Simulation summary

Si(100)-(2×1), with one H on each dimer atom, MoCl5 adsorbed on a full inhibitor layer of butylphosphonic acid (bound by BuPO3H2 + H* → PC4H10O3* + H2; 5.1 per nm²), 1.18 nm² cell
functional: transition-state theory on rev-vdW-DF2//r2SCAN+rVV10
remark: not checked against measurements; with estimated vibrations
Arrhenius activation energy of molecular desorption (400 °C): 0.54 eV
log10 of the rate constant of molecular desorption in s⁻¹ (250 °C): 11.3
log10 of the rate constant of molecular desorption in s⁻¹ (400 °C): 12.5
log10 of the rate constant of molecular desorption in s⁻¹ (550 °C): 13.2

cleavage of the Si–Si bond in the Si cluster model Si(SiH3)2(OH)-SiH3 by aqueous HF2⁻, 1 further explicit water, etchant at 1 mol/L, associative path
functional: DLPNO-CCSD(T)/CBS//B3LYP-D4 plus ωB97M-V/SMD solvation
remark: this method missed its lab check; the change with temperature is unreliable; rough, as its top isn't a saddle; with so few waters the separated reactants lie too high, so the etchant seems too reactive
log10 of the Eyring rate per bond in s⁻¹ (80 °C, 1 mol/L of etchant): -0.7

In-doped Ge (Fd-3m, 6.8×10²⁰ cm⁻³, 1.56 at.% substitutional In), periodic array of neutral dopants, at the undoped r2SCAN lattice, conduction band edge taken at L
functional: r2SCAN
remark: not checked against measurements
change from spin-orbit coupling in the Fermi level's depth in the band (undoped host with as many holes in rigid bands): 0.091 eV

amorphous InGaZnO4, Ga atom (bonded to 5 O; 3.82 Å from the defect) at an O vacancy (charge +2; the missing O was bonded to 2 In, 1 Ga and 1 Zn; nearest metals Ga at 2.2 Å, Zn at 2.4 Å, In at 2.4 Å, In at 3.0 Å and Zn at 3.4 Å)
functional: r2SCAN
remark: such values missed their lab check; a learned potential made the glass
quadrupole coupling C_Q of ⁷¹Ga: 15.7 MHz
field-gradient asymmetry η: 0.80

the reaction Cu(C2H5)* + H* → Cu* + C2H6* on Cu(111)
functional: harmonic transition-state theory on r2SCAN+rVV10//rev-vdW-DF2
remark: the same calculation in rev-vdW-DF2 missed its lab check on barriers; the saddle is only one stage's, and another may be higher; DFT didn't follow the whole path
log10 of the forward rate constant in s⁻¹ (200 °C, per site at unit coverages): 5.2
log10 of the forward rate constant in s⁻¹ (300 °C, per site at unit coverages): 6.6
log10 of the forward rate constant in s⁻¹ (400 °C, per site at unit coverages): 7.6
log10 of the backward rate constant in s⁻¹ (300 °C, per site at unit coverages): 2.6

cleavage of the Si-N bond in Si(NHSiH3)F2-NHSiH3 (a Si3N4 model cluster) by aqueous F⁻, 3 further explicit waters, etchant at 1 mol/L, associative path
functional: LC-ωPBE-D3(BJ)/SMD//B3LYP-D4
remark: this method missed its lab check; the change with temperature is unreliable; ωB97M-V's Si-N barriers are far below those from measured etch rates
log10 of the Eyring rate per bond in s⁻¹ (80 °C, 1 mol/L of etchant): 2.2

In_W substitutional defect in amorphous WN, mean over sites
functional: r2SCAN
remark: not checked against measurements; a learned potential made the glass; only 2 sites gave a value; sites were chosen for an easy hop of the host's atom
barrier to hop into a neighbouring W vacancy: 0.18 eV

gaseous Ru(CO)4(PMe3), name: tetracarbonyl(trimethylphosphine)ruthenium
functional: PBE0-D3(BJ)//ωB97X-D3(BJ)
remark: not checked against measurements; the ion is at best metastable; a dipole-bound anion wouldn't show in this basis
adiabatic electron affinity: 0.07 eV

a-HfO2 slab with 6.7 surface OH per nm², reaction O-H* + Hf(NEtMe)4 → O-Hf(NEtMe)3* + HNEtMe (Hf(NEtMe)4 = tetrakis(ethylmethylamido)hafnium) at a full inhibitor layer of acetylacetone (enol) (bound by Hacac + OH* → C5H7O2* + H2O; 3.3 per nm²), less one molecule per cell,, 1.19 nm² cell
functional: ωB97M-V//r2SCAN+rVV10
remark: not checked against measurements; crowded by its periodic images; one patch of a glass that a learned potential made
activation barrier (from the adsorbed state): 1.40 eV

dissociation of BH2N(C(CH3)(NCH(CH3)2))(CH(CH3)2)* into BHN(C(CH3)(NCH(CH3)2))(CH(CH3)2)* and H* on the Co(0001) surface
functional: RPBE//rev-vdW-DF2
remark: not checked against measurements
reaction energy (each species adsorbed separately): -0.28 eV

hexagonal VSi2 [P6222, No. 180], Pt dopant on a vanadium site (Pt_{V})
functional: PBEsol + defect scattering theory
remark: not checked against measurements; only the initial slope, as a whole at.% may add far less
residual resistivity in the dilute limit (averaged over directions): 67.3 μΩ cm per at.%

c-In2O3, interstitial Mg atom (Mg_{i}), charge +2, no free-carrier scattering, 1e20 defects/cm³, 300 K, relaxation-time approximation
functional: r2SCAN + T-matrix and Boltzmann transport
remark: this method missed its lab check on dopants that give free carriers; the defect's scattering is probably a little low
phonon frequency (below which 50% of the heat is carried): 1.3 THz
phonon mean free path (below which 50% of the heat is carried): 140 nm

O vacancy decorated with 2 H atoms near the amorphous Al2O3/amorphous In3GaZn2O8 interface, 6.7 Å into the amorphous In3GaZn2O8 from interface 2
functional: HISS
remark: one site in one model; the defect moves or rebonds away from this site; a lower structure may be missing; the passivant doesn't stay bonded at the defect; an unsure charge correction; not checked against measurements
binding energy (positive if bound) relative to 2 free H atoms (Fermi level at the VBM of amorphous In3GaZn2O8): 10.51 eV
binding energy (positive if bound) relative to 2 free H atoms (Fermi level at mid-gap of amorphous In3GaZn2O8): 7.32 eV

CH3NH on Hf/N-terminated HfN(100)
functional: optB88-vdW//rev-vdW-DF2
remark: the same calculation in rev-vdW-DF2 missed its lab check; the program warned about an electronic state
formation energy (against CH4(g), NH3(g) and H2(g)): -0.30 eV

interstitial Ga in H-free amorphous SiOC at 9% C, mean over cells' lowest sites
functional: DD-PBE0 on r2SCAN geometries
remark: not checked against measurements; the glass is a bond-switching model
transition level above valence band (+1/0): 4.88 eV

HfZrO4 [Pc], N on O's site, an ordered alloy, in its lowest form at each charge
functional: DD-r2SCAN
remark: the supercell may bias an open shell's anisotropy; not checked against measurements
lowest principal value of the elastic dipole (positive if it expands the crystal) (charge +2, Fermi level at the valence band top): 4.2 eV
middle principal value of the elastic dipole (positive if it expands the crystal) (charge +2, Fermi level at the valence band top): 7.4 eV
highest principal value of the elastic dipole (positive if it expands the crystal) (charge +2, Fermi level at the valence band top): 14.4 eV

zinc-blende BP [F-43m], interstitial Ni, with the pure elements as reservoirs
functional: rev-vdW-DF2 with HSE06 band edges
remark: a lower state may be missing; not checked against measurements
formation energy with Fermi level in mid gap: 2.77 eV
most stable charge with Fermi level in mid gap: 0.00 e

bare Ru(0001), reaction Ru(tmm)(CO)3 → C7H5O3Ru* + H* (by C-H scission; Ru(tmm)(CO)3 = tricarbonyl(trimethylenemethane)ruthenium) at a full inhibitor layer of pivalic acid (bound by tBuCOOH → C5H9O2* + ½ H2; 3.8 per nm²), less one molecule per cell,, 1.57 nm² cell
functional: optB88-vdW//r2SCAN+rVV10
remark: not checked against measurements; the inhibitors move aside, over an unknown barrier; the top may be a constrained point on the way into the layer
transition-state energy (relative to the separated reactants): -0.14 eV
shift of the transition-state energy by the inhibitor (inhibited less uninhibited surface, each at its best site): 2.58 eV

amorphous In-Ga-Zn-O (In:Ga:Zn = 1:1:4), O atom (bonded to 1 In, 1 Ga and 1 Zn; 3.84 Å from the defect) at interstitial H (charge +1; as a hydroxyl; nearest metals Ga at 2.4 Å, Zn at 2.6 Å, In at 2.6 Å, Ga at 3.1 Å and Ga at 3.5 Å)
functional: HSE06 on r2SCAN geometries
remark: such values missed their lab check; a learned potential made the glass
quadrupole coupling C_Q of ¹⁷O: 5.48 MHz

Pca2₁ HfO2 with an uncompensated oxygen-vacancy concentration of 1.56% of the O sublattice, (111) film at 0% biaxial strain, Hf32O63 cell, uniform polarization reversal through the tetragonal structure
functional: LDA
remark: the same calculation in r2SCAN+rVV10 missed its lab check; real films switch at far lower fields
intrinsic coercive field from the path's steepest slope (forward): 19.3 MV/cm
intrinsic coercive field from the path's steepest slope (backward): 19.9 MV/cm

TaC [Fm-3m], randomly placed Ru atoms on Ta sites, 2.9 per 100 lattice sites, or 6% of the Ta sites
functional: r2SCAN on PBEsol geometries
rough share of the projected density of states at the Fermi level (on Ta): 76 %
rough share of the projected density of states at the Fermi level (on C): 15 %
rough share of the projected density of states at the Fermi level (on Ru): 9 %

the gas-phase addition MoOF4 + H2O → Mo(OH)2F4
functional: ωB97X-D3(BJ)
Hirshfeld charge on the Mo in the first reactant: 1.13 e
H-O distance (reacting bond in the second reactant): 0.96 Å
H-O Mayer bond order (reacting bond in the second reactant): 1.00

•Si≡O3 defect near the SiO2/Si(110) interface, 4.3 Å into the amorphous SiO2 from interface 2, total charge 0, reaction: Si• + H2 → Si-H + H
functional: HSE06
remark: one path at one site in one model; the reactants have a lower arrangement; this method missed its lab check
forward barrier: 0.22 eV

gaseous InClBr2⁺, doublet, cation of: dibromochloroindium
functional: ωB97X-D3(BJ)
In-Cl distance: 2.218 Å
In-Br distance (center to ligand): 2.476 Å
Br-In-Br angle: 73 degrees
smallest Br-In-Cl angle: 143 degrees
largest Br-In-Cl angle: 144 degrees